Computed values

optB88-vdW//rev-vdW-DF2 run on the reaction Me-amd* + O* → CH3NC(CH3)NCH2* + OH* on Rh(111), Me-amd: N,N'-dimethylacetamidinate (remark: not checked against measurements) finished: reaction energy with each species adsorbed separately = -0.01 eV
r2SCAN + a Boltzmann size-effect model run on ZrSi2-type LuGe2, (111) top surface, current in that plane and perpendicular to [10-1], single crystal with fully diffuse surfaces (remark: not checked against measurements; its bulk resistivity comes from a calculation that missed its lab check) finished: line resistivity at 295 K (5 nm CD, aspect ratio 1) = 98.2 μΩ cm, line resistivity at 295 K (10 nm CD, aspect ratio 1) = 70.8 μΩ cm, line resistivity at 295 K (20 nm CD, aspect ratio 1) = 57.4 μΩ cm
ωB97M-V without VV10//ωB97X-D3(BJ) run on gaseous ZrHF2, name: difluorohydridozirconium finished: permanent electric dipole moment = 0.16 D
DFT (r2SCAN) run on interstitial H near the a-Al2O3/a-InGaZnO4 interface, 0.1 Å into the amorphous Al2O3 from interface 2, bonded to 1 O at charge +1, bonded to 1 Ga at charge -1, Fermi level at the VBM of amorphous InGaZnO4, against H2 molecules (remark: one site in one model; not checked against measurements) finished: formation energy, charge state -1 = 3.69 eV
r2SCAN+rVV10 run on Si(001)-(2×1) with no spectator adsorbates around the reaction site, reaction H* + H* → H2(g) (recombinative desorption) at the two atoms of one dimer (Si-H and Ge-H), 2.36 nm² cell (remark: other bonds change too; the surface rearranged as it relaxed) finished: R(H-H) in the transition-state geometry, new bond = 1.05 angstrom, TS bond length of the Si–H bond that is cleaved = 1.63 angstrom, TS bond length of the Ge–H bond that is cleaved = 2.07 angstrom, νi(TS), lower bound = 958 1/cm
DFT (PBEsol) run on a 3-atom Mo cluster on bare RuO2(110), lowest form found, unreacted with the surface (remark: the same calculation in r2SCAN+rVV10 missed its lab check; rests on an intact structure that is metastable against reacting with the surface; the slab's magnetism may be an artefact) finished: ΔE per atom relative to bulk metal = 0.77 eV, E_bind per atom, free-atom reference (positive = stable) = 6.35 eV
hybrid DFT (HSE06) run on zircon-type hafnium silicate, Y atom occupying a Hf lattice site, in its lowest form at each charge (remark: not checked against measurements) finished: E_f(strained) − E_f(unstrained) for q = -1 at EF = E_VBM, hydrostatic ΔV/V0 = -1.5% = 197 meV, E_f(strained) − E_f(unstrained) for q = -1 at EF = E_VBM, hydrostatic ΔV/V0 = +1.5% = -196 meV, change in defect formation energy at -2% biaxial strain in the (001) plane for charge state -1, with the Fermi level at the VBM = 366 meV, change in defect formation energy at +2% biaxial strain in the (001) plane for charge state -1, with the Fermi level at the VBM = -342 meV, ΔE_form (-1% strain, uniaxial stress ∥ [100], q = -1, EF at VBM, most stable orientation) = 84 meV, ΔE_form (+1% strain, uniaxial stress ∥ [100], q = -1, EF at VBM, most stable orientation) = -83 meV
r2SCAN ΔSCF on HSE06 geometries run on Al2O3 on In0.5Ga0.5As(110), O atom (bonded to 2 Al at 1.79 to 1.82 Å and 1 Ga at 2.02 Å; 0.6 Å into the amorphous Al2O3 from the interface) in a stack (remark: atoms' shifts narrowly missed their lab check; one small model of the interface; the alloy is an ordered stand-in) finished: core-level shift (CLS) of O 1s from its mean binding energy at interior sites of the amorphous Al2O3 = -0.79 eV
rev-vdW-DF2//r2SCAN+rVV10 run on amorphous Si3N4 with 4.3 NH2 and 4.3 NH per nm², etch step (*N)Si(OH)3 + H2O(g) → *NH + Si(OH)4(g) (H2O breaking the last Si-N back bond; once the site has reacted with 2 H2O), at the Si that starts bonded to O at 1.62, O at 1.64, O at 1.64 and N at 1.75 Å, whose 1.75 Å bond breaks, 1.16 nm² cell (remark: not checked against measurements; one patch of a glass that a learned potential made; one site of one small amorphous model; the surface is metastable, as it has a lower form) finished: energy of adsorption before reaction (negative = favourable) = -0.46 eV
LAK on r2SCAN geometries run on low-density non-crystalline InGaZnO4 (mass density 5.53 g/cm³), O atom (bonded to 3 In and 1 Zn at 2.12 to 2.22 Å), defect-free, quenched sample 3 (remark: such values missed their lab check; a learned potential made the glass) finished: ¹⁷O quadrupole coupling C_Q (eQV_zz/h) = -1.86 MHz
DFT (r2SCAN) run on InP (F-43m), in shear on (111) along [-1-12], other stresses relaxed (remark: past the first instability in r2SCAN) finished: minimum phonon frequency over q-points commensurate with a small supercell at a shear strain of 31.5% (excluding acoustic modes at Γ, imaginary given as negative) = 0.96 THz
PBE0-D3(BJ)//ωB97X-D3(BJ) run on the gas-phase dissociative electron attachment e⁻ + ZnH(hmds) → ZnH + hmds⁻, hmds: bis(trimethylsilyl)amido (remark: not checked against measurements) finished: thermochemical threshold at 0 K = 1.44 eV
harmonic transition-state theory on RPBE//rev-vdW-DF2 run on the reaction SiHCl2* → SiCl2* + H* on Si-terminated PtSi(011) (axes b < a < c) finished: base-10 logarithm of the forward reaction rate constant in s⁻¹ at 200 °C = 4.9, base-10 logarithm of the forward reaction rate constant in s⁻¹ at 300 °C = 6.3, base-10 logarithm of the forward reaction rate constant in s⁻¹ at 400 °C = 7.3, log10 of the site-normalized backward rate constant in s⁻¹ at unit coverages, 300 °C = 5.2
r2SCAN-D4//ωB97X-D3(BJ) run on gas-phase dissociation Hdmamp → (CH3)2NCH2C(CH3)2 + OH, parent molecule: 1-dimethylamino-2-methyl-2-propanol (remark: not checked against measurements) finished: bond cleavage energy at 0 K = 3.71 eV
scalar-relativistic ωB97M-V run on Hf + Pb system (two neutral atoms in free space), lowest electronic state found, relative to the separate atoms (remark: not checked against measurements; lacks spin-orbit coupling, which matters here) finished: interaction energy at a separation of 1.2 Å = 142.5 eV, interaction energy at a separation of 1.3 Å = 95.06 eV, interaction energy at a separation of 1.4 Å = 63.58 eV, interaction energy at a separation of 1.5 Å = 42.43 eV, interaction energy at a separation of 1.6 Å = 28.00 eV, interaction energy at a separation of 1.8 Å = 11.47 eV
DFT (r2SCAN) run on self-trapped holes (a peroxide at charge +2) in amorphous In-Ga-Zn oxide (In:Ga:Zn = 10:1:1), on atoms within a few Å of an O site at the top of the valence band, originally bonded to Ga at 1.89 Å, In at 2.10 Å, In at 2.25 Å, In at 2.38 Å, Fermi level at the conduction band minimum, against the perfect film (remark: a learned potential made the glass; not checked against measurements, and a related check on crystals missed; one site in one model; includes a lasting rearrangement of the glass) finished: formation energy of the defect in the +2 charge state = 2.06 eV